Simulation summary

[harmonic transition-state theory on RPBE//rev-vdW-DF2] the reaction Ni(tmeda)Cl2* → NiCl2* + tmeda* on Al-terminated NiAl(100), tmeda: tetramethylethylenediamine (remark: may be bound too weakly, as this method favours another spin; the barrier may be far too high, as the path may not begin at the reactant's lowest pose; it probably has a faster way to split; only an estimate, as no saddle converged): log10 of the forward rate constant in s⁻¹ at 200 °C = 9.1, log10 of the forward rate constant in s⁻¹ at 300 °C = 10.1, log10 of the forward rate constant in s⁻¹ at 400 °C = 10.8, log10 of the backward rate constant in site⁻¹ s⁻¹ at 300 °C and unit coverages = 9.8, log10 of the probability of reaction per surface impingement from the gas at 300 °C = 0.0
[DFT-HSE06] ZB indium monophosphide, defect pair of Se incorporated on the P sublattice and C incorporated on the P sublattice, lowest formation energy configuration for each q: change in defect formation energy at -1.5% volumetric strain under hydrostatic deformation, charge state 0 = -99 meV, change in defect formation energy at +1.5% volumetric strain under hydrostatic deformation, charge state 0 = 94 meV, strain-induced change in formation energy of the defect in charge state 0, most favourable orientation, (001) biaxial strain of -2% = -132 meV, strain-induced change in formation energy of the defect in charge state 0, most favourable orientation, (001) biaxial strain of +2% = 102 meV, formation enthalpy change of the defect in charge state 0 with uniaxial loading along [110] to -1% strain, preferred orientation = -33 meV, formation enthalpy change of the defect in charge state 0 with uniaxial loading along [110] to +1% strain, preferred orientation = 21 meV
[harmonic transition-state theory on r2SCAN+rVV10//rev-vdW-DF2] the reaction HfCpNCl* + H* → HfCpN* + HCl* on Hf/N-terminated HfN(100) (remark: the same calculation in rev-vdW-DF2 missed its lab check on barriers; only an estimate, as no saddle converged; a reactant or product has no intact minimum): log10 of the forward rate constant in site⁻¹ s⁻¹ at 200 °C and unit coverages = -30.3, log10 of the forward rate constant in site⁻¹ s⁻¹ at 300 °C and unit coverages = -22.7, log10 of the forward rate constant in site⁻¹ s⁻¹ at 400 °C and unit coverages = -17.4
[r2SCAN+rVV10] free-standing (01-11) film of 6 cation layers cut from hexagonal (P-3m1) La2O3, 3.9 × 3.9 × 6.1 Å cell setting, 2×1 lateral supercell, uptake of 3 HF per 55 Å² of each surface (remark: not checked against measurements): average bond distance in metal layer 1 counting inward from the surface (mean of top and bottom) = 2.448 Å, average bond distance in metal layer 2 counting inward from the surface (mean of top and bottom) = 2.447 Å, average bond distance in metal layer 3 counting inward from the surface (mean of top and bottom) = 2.452 Å
[B3LYP-D4/C-PCM] aqueous-phase Ge–O bond scission by HF + H3O⁺ in the SiGe model cluster GeH(SiH3)2-OH, extra explicit H2O: 3, etchant: 1 mol/L, preassociated, mechanism: associative (remark: this method missed its lab check; rough, as its top isn't a saddle): free energy rise between the two structures that determine the ωB97M-V barrier (25 °C) = 14.7 kJ mol⁻¹
[HISS] •N≡Ga2Al dangling bond with an added F, near the interface of Si3N4 on polar-face Al0.25Ga0.75N, in the Al0.25Ga0.75N, 1.1 Å away from interface 2 with Si3N4, nitrogen face (000-1) (remark: one site in one model; the site was built around H, so may be tight; a lower structure may be missing; the passivant doesn't stay bonded at the defect; the defect moves or rebonds away from this site; not checked against measurements): passivation reaction energy Er (products minus reactants) using F2 molecules as the reference, with the Fermi level halfway between the Al0.25Ga0.75N band edges = -1.65 eV, passivation energy using HF, liberating 1/2 H2, negative when exothermic, with EF at gap centre of Al0.25Ga0.75N = 1.39 eV
[optB88-vdW//rev-vdW-DF2] reaction Ni(CO)4* → Ni(CO)3* + CO* on Ni-terminated δ-Ni2Si(100) (axes b < a < c) precovered with 22.9 Ni per nm², surface cell area 1.05 nm² (remark: the same calculation in rev-vdW-DF2 missed its lab check on clean surfaces' barriers; it may split as it lands): forward barrier Ea,fwd, referenced to the adsorbed reactant = 0.01 eV
[RPBE on r2SCAN geometries] initially bare Mo(110), then modified (added F: 4.8 per nm²), recoil ejection of F from the surface, kick along the outward normal to the F atom, which has 3 F-Mo bonds to the surface and is outermost, 0.84 nm² cell at 0 K (remark: the same calculation in r2SCAN missed its lab check on differences between elements' cohesive energies): rigid dissociation energy for loss of neutral F (no atoms relaxed) = 4.83 eV
[RPBE//rev-vdW-DF2] CH3 adsorbed on Ru(0001) precovered with 1.3 dmpd per nm², 1.59 nm² cell, dmpd: 2,4-dimethylpentadienyl (remark: the same calculation in rev-vdW-DF2 missed its lab check on clean surfaces): adsorbate binding energy (negative = attractive) = -1.60 eV
[TASK] a C vacancy near the interface of SiO2 on the polar faces of 4H-SiC (model 3), 5.8 Å into the 4H-SiC from interface 2, the C face, (000-1), of 4H-SiC against SiO2, at a site bonded to 4 Si (remark: one site in one model; the same calculation in HSE06 missed its lab check): disproportionation energy U_eff for 2 D^q → D^(q+1) + D^(q−1), q = +1 = 0.10 eV, disproportionation energy U_eff for 2 D^q → D^(q+1) + D^(q−1), q = 0 = 1.21 eV, disproportionation energy U_eff for 2 D^q → D^(q+1) + D^(q−1), q = -1 = -0.29 eV
[DFT-PBEsol] polar orthorhombic (Pca21) ZrO2, in-plane cell vectors of the polar phase's (101) plane scaled by -2% biaxial strain, own orientation of lowest energy (remark: not checked against measurements): smallest of the three pseudocubic lattice parameters = 4.950 Å, intermediate pseudocubic lattice parameter = 5.064 Å, long-axis lattice parameter of the pseudocubic cell = 5.257 Å
[rev-vdW-DF2] dissociation of adsorbed Al(C2H5)3 into adsorbed Al(C2H5)2 and C2H5 on Al-terminated Al3Ta(110) with 5.7 preadsorbed Br atoms per nm², surface cell area 1.4 nm² (remark: this method missed its lab check on clean surfaces' barriers; the barrier may be far too high, as the path may not begin at the reactant's lowest pose; the layer rearranges into a higher form than its reference, and a lower one may exist; only an estimate, as no saddle converged; it binds differently on the clean surface; the clean surface's value is doubtful): transition-state energy relative to that on the clean surface, both referenced to the gas phase = 0.56 eV